With r2SCAN, we obtain for RhSn2 (I4/mcm) (remark: without LO-TO splitting) a highest zone-center phonon frequency of 227 cm-1.